DFT results

With r²SCAN, we obtain for BaPd2Si [Cmcm] an electric field gradient Vzz at Ba of -15.2 ×10²¹ V/m², a Ba-site field-gradient asymmetry parameter of 0.63, an absolute value of eQV_zz/h at the barium nucleus of 86.6 MHz, a Ba NQR frequency ν_NQR (highest line) of 46.0 MHz, an electric field gradient Vzz at Pd of 11.1 ×10²¹ V/m² and a Pd-site field-gradient asymmetry parameter of 0.43.